Task: estimate the r²SCAN result for LaInSe2 in Pmn21.
Answer: direction-averaged hole mass mh (harmonic mean) 0.320 m_e